Calculated properties

[AM05] CaMg5Ga2 (Immm), Si substituting for Ga, 1 in 6 (remark: doubtful: it includes the strain energy of another functional's geometry): substitution energy = 0.1 eV
[r2SCAN meta-GGA] In (I4/mmm), Bi substituting for In, 1 in 32 (remark: doubtful: the k-mesh, or the interpolation on it, may be too coarse): lattice parameter along the a axis = 3.236 angstrom, c-axis lattice parameter = 5.058 angstrom
[OFR2] MgRu2Al3, (110) film, about 9 Å thick (on the ordered crystal's own axes), with Ga for the outermost Al: theoretical bandgap energy = 0.0 eV
[HSE06 hybrid DFT] A15 Nb3Si, Ca-for-Nb substitution (CaNb), 1 in every 24 substituted: substitution energy = 2.6 eV
[PET-OMat-S (machine-learned potential)] rhombohedral Pt3Cu4 (No. 160): min. optical phonon freq. at Γ (imag. as negative) = 34.08 cm^-1
[SevenNet-0 (machine-learned potential)] trigonal RbCaVCl6 (No. 149), neutral Ca self-interstitial (Ca_i), supercell size: 27 atoms, reference: pure elements: defect formation enthalpy ΔH_f = -3.5 eV
[SevenNet-l3i5 (machine-learned potential)] orthorhombic Ir2Si (No. 62), (001) surface plane, 7.6 Å thin film: surface energy σ = 2.1 J m-2
[r2SCAN meta-GGA] tetragonal LaY5Al4 (No. 123), neutral Y vacancy (VY) (site 3 of 3), periodic cell with 40 atoms: DOS near E_F (about ±0.4 eV) = 0.686 states/eV per atom
[DFT (PBEsol)] Cu2GeS2Se (Imm2): E_form = -0.3 eV atom⁻¹
[HSE06 hybrid DFT] monoclinic Tl2ZrSe3 (No. 11), neutral Se vacancy (VSe) (3-fold site), supercell size: 24 atoms, reference: pure elements: defect formation enthalpy ΔH_f = 3.5 eV
[HSE06 hybrid DFT] rhombohedral La6Rh2CoPt (No. 146), Ag-for-Rh substitution (AgRh) (next to 1 Co and 6 La), 1 in every 8 substituted: substitution energy = 1.9 eV
[r2SCAN meta-GGA] orthorhombic InAl5P6 (No. 21), neutral Al vacancy (VAl) (site 2 of 3), periodic cell with 24 atoms: theoretical energy gap between occupied and unoccupied states = 0.000 eV
[r2SCAN meta-GGA] orthorhombic SrY3In2 (No. 26), (110) surface plane, 9.3 Å thin film: E_vac − E_F = 3.4 eV
[HSE06 hybrid DFT] monoclinic Hf4Zr2CO2 (No. 12): E_form = -1.4 eV atom⁻¹
[HISS] tetragonal ZnAl (No. 123), Cu-for-Zn substitution (CuZn), 1 in every 16 substituted: DOS near E_F (about ±0.4 eV) = 0.254 states/eV per atom
[r2SCAN meta-GGA] monoclinic Al2AsSb (No. 8): lattice parameter along the a axis = 7.804 angstrom, cell length b = 25.13 angstrom, c-axis lattice parameter = 3.897 angstrom
[r2SCAN+SOC] cubic Laves phase NbCr2, Hf-for-Cr substitution (HfCr), 25% Hf doping: DOS near E_F (about ±0.4 eV) = 0.700 states/eV per atom
[SOGGA11] cubic Sr6ZrO8 (No. 225): E_form = -2.4 eV atom⁻¹
[r2SCAN meta-GGA] triclinic Ag4Al3 (No. 1): lattice parameter along the a axis = 2.951 angstrom, cell length b = 6.253 angstrom, c-axis lattice parameter = 6.926 angstrom
[r2SCAN+D3(BJ)] Ti4AgAl5 (P4/mmm), (110) surface, 6.0 Å film: theoretical bandgap energy = 0.0 eV
[Stillinger-Weber (force field)] Cd4Zn4Te3S5 (Cm): bulk modulus B_0 = 70 GPa
[r2SCAN meta-GGA] monoclinic Mg2V3O8 (No. 12), (100) surface plane, 14.6 Å thin film: surface energy σ = 1.2 J m-2
[SevenNet-l3i5 (machine-learned potential)] alpha-Li2IrO3: E_form = -1.4 eV atom⁻¹
[r2SCAN meta-GGA] rhombohedral Mo4Cr9 (No. 166): crystallographic density D_x = 8.467 g/cm^3, mean nearest-neighbour (NN) spacing = 2.446 angstrom, lattice parameter along the a axis = 4.718 angstrom, c-axis lattice parameter = 25.99 angstrom, average distance d_avg from Mo to the 15 nearest atoms = 2.805 angstrom
[rMS-RPBEl] orthorhombic PuBr3 (No. 63): net magnetization = 1.2 μ_B/atom
[HSE06 hybrid DFT] tetragonal MnIr8 (No. 139): DOS near E_F (about ±0.4 eV) = 0.566 states/eV per atom, spin polarization near the Fermi level = 9.13 %, largest on-site spin moment = 3.805 μ_B
[r2SCAN+SOC] tetragonal Pt9ZnIn2 (No. 123), Cd-for-In substitution (CdIn), 1 in every 4 substituted: DOS near E_F (about ±0.4 eV) = 0.740 states/eV per atom
[r2SCAN meta-GGA] cubic K3Bi (No. 225): theoretical largest gap near E_F = 0.723 eV, theoretical energy gap between occupied and unoccupied states = 0.723 eV
[N12] tetragonal Sc4IrPd3 (No. 123), neutral Sc vacancy (VSc) (next to 8 Pd and 6 Sc), periodic cell with 32 atoms: DOS near E_F (about ±0.4 eV) = 0.668 states/eV per atom
[HSEsol] Mn3Co4Ga (I4/mmm), (100) surface, 9.9 Å film: theoretical bandgap energy = 0.0 eV
[HSE06 hybrid DFT] Sc6Sn2O, (0001) thin film, thickness ≈ 10 Å, indices referred to the ordered cell, Al substituted for the outermost Sc: theoretical bandgap energy = 0.0 eV
[r2SCAN meta-GGA] trigonal FeCoNi2 (No. 164), (11-20) surface plane, 3.7 Å thin film: DOS near E_F (about ±0.2 eV) = 0.900 states/eV per atom, spin polarization near the Fermi level = -67.14 %, largest on-site spin moment = 3.174 μ_B